First-principles data

With PBE0-D3(BJ)//ωB97X-D3(BJ), we obtain for the gas-phase dissociative electron attachment e⁻ + GeMe2(NH2)2 → GeMe2(NH2) + NH2⁻ (remark: not checked against measurements) a reaction threshold energy from thermochemistry at 0 K of 3.05 eV.

Calculations on the reaction Rh(C2H4)2(acac)(g) + 7 O2(g) → Rh(s) + 7 CO2(g) + 2 CO(g) + 15/2 H2(g) (acac: acetylacetonate) with RPBE//rev-vdW-DF2 (remark: this method missed its lab check, putting depositions too far uphill) yield an electronic energy change of the reaction, ΔE of -24.75 eV, a free energy change of the reaction at 200 °C, 1 bar of each gas of -31.04 eV, a free energy change of the reaction at 300 °C, 1 bar of each gas of -32.07 eV and a free energy change of the reaction at 400 °C, 1 bar of each gas of -33.12 eV.

With r²SCAN, we obtain for Ag migration by the vacancy mechanism in WC [P-6m2] (on W's site, paired with a vacancy of W) (remark: not checked against measurements; activation energies built on it missed their lab check) an in-plane migration barrier, (001) plane of 4.06 eV, an upper bound on the migration barrier for three-dimensional diffusion of 4.52 eV and a highest transition-state energy among the impurity hops, referenced to the ground-state impurity–vacancy complex of 2.66 eV.

With r²SCAN+rVV10, we obtain for zincblende Al₀.₇₅Sc₀.₂₅N with 4.17% Gd cation substitution (stress-free, one quasi-random Al34Sc12Gd2N48 cell) an average Bader charge per Al atom of 2.48 e, an average Bader charge per Sc atom of 1.86 e, an average Bader charge per Gd atom of 1.84 e and an average Bader charge per N atom of -2.30 e.

Calculations on the reaction [C6H5N]H* + HfCl4 → [C6H5N]HfCl3* + HCl at a full inhibitor layer of aniline (bound by aniline + OH* → C6H6N* + H2O; 2.3 per nm²), less one molecule per cell, on monoclinic ZrO₂(-111), hydroxylated (4.5 bridging OH per nm²) (1.33 nm² cell, gas at 10 Pa) with transition-state theory on r²SCAN+rVV10 (remark: not checked against measurements; a higher saddle may lie on the way; from a constrained structure, not a true saddle; with estimated vibrations) yield a log10 of the prefactor of the reaction from the adsorbed state in s⁻¹ at 250 °C of 13.1 and a decadic logarithm of the rate coefficient in s⁻¹ for reaction out of the adsorbed state at 250 °C of -1.8.

Calculations on the reaction O-H* + Ru(dmbd)(CO)3 → O-Ru(CO)3(dmbd·H)* (Ru(dmbd)(CO)3 = tricarbonyl(2,3-dimethylbutadiene)ruthenium) on amorphous MoO3 with 4.1 OH per nm² (a model of molybdenum's native oxide) (1.46 nm² cell) with HSE06-D3(BJ)//r²SCAN+rVV10 (remark: r2SCAN+rVV10 missed its lab check on barriers; a lower path may exist; a structure isn't fully relaxed; an electron probably moves on adsorption; its electronic state is in doubt; one patch of a glass that a learned potential made; the path was followed in a higher electronic state) yield an energy barrier with respect to the adsorbed state of 0.58 eV.

Calculations on wurtzite AlN with Ga on 16.7% of the cation sites and Y on 16.7% of the cation sites (stress-free, one quasi-random Al32Ga8Y8N48 cell) with GGA-PBEsol (remark: not checked against measurements) yield a cell length a of 3.241 Å and a cell parameter c of 5.113 Å.

With transition-state theory on optB88-vdW//r²SCAN+rVV10, we obtain for the reaction [C5H7O2]* + Hf(NEtMe)4 → NEtMe* + [C5H7O2]Hf(NEtMe)3* (Hf(NEtMe)4 = tetrakis(ethylmethylamido)hafnium) at a full inhibitor layer of acetylacetone (enol) (bound by Hacac → C5H7O2* + ½ H2; 2.7 per nm²) on bare W(110) (1.48 nm² cell, gas at 10 Pa) (remark: not checked against measurements; from a constrained structure, not a true saddle; with estimated vibrations) a decadic logarithm of the rate coefficient in s⁻¹ for reaction out of the adsorbed state at 250 °C of -38.4.

Calculations on the reaction MoCl5 → MoCl4* + Cl* at a full inhibitor layer of pyridine (bound by pyridine → C5H4N* + ½ H2; 4.6 per nm²), less one molecule per cell, on clean (110) surface of molybdenum (1.54 nm² cell, gas at 10 Pa) with transition-state theory on optB88-vdW//r²SCAN+rVV10 (remark: not checked against measurements; an upper limit; with estimated vibrations) yield a log10 of the reactive uptake coefficient at 400 °C of -0.1.

With ωB97X-D3(BJ), we obtain for the exit-channel complex of the gas-phase TaCl₅ + Si₂Cl₆ → Ta(SiCl₃)Cl₄ + SiCl₄ silylation (singlet) an entropy minus the summed entropies of the isolated reactants, all at 1 bar and 298 K of -157.0 J/(mol K), a Ta–Cl bond length (additional bond between the reactants) of 2.83 Å, a Mayer bond order of the additional Ta–Cl bond between the two reactants of 0.32 and a Hirshfeld charge of the first reactant fragment of -0.05 e.

Calculations on AlH₂F* → AlHF* + H* on Al/Ni-terminated NiAl(110) with harmonic transition-state theory on RPBE//rev-vdW-DF2 yield a lg(k_fwd/s⁻¹) at 200 °C of 12.6, a lg(k_fwd/s⁻¹) at 300 °C of 12.7, a lg(k_fwd/s⁻¹) at 400 °C of 12.8, a log10 of the reverse rate coefficient in s⁻¹ per surface site at 300 °C, for unit coverages of the reacting species of 9.9 and a log10 of the reaction probability per gas-surface collision at 300 °C of 0.0.

With HSE06 ΔSCF on r²SCAN geometries, we obtain for a Zn atom (with a share of the trapped electrons; neighbours O at 1.97, 2.02 and 2.14 Å; nearest metal Zn at 2.55 Å; 1.67 Å from the defect) at an O vacancy (charge 0; the missing O was bonded to 4 Zn; nearest metals Zn at 1.7 Å, Zn at 1.9 Å, Zn at 1.9 Å, Zn at 3.0 Å and In at 3.4 Å) in a-In–Ga–Zn–O with cation ratio In:Ga:Zn = 1:1:4 (remark: not checked against measurements; a learned potential made the glass) a Zn 2p XPS binding energy shift vs. the mean over Zn atoms in the defect-free film of 0.04 eV.